- Pt7CdSi2 (space group I4/mmm): isotropic Eliashberg theory in r²SCAN T_c (iso. Eliashberg, r2SCAN) 0.0 K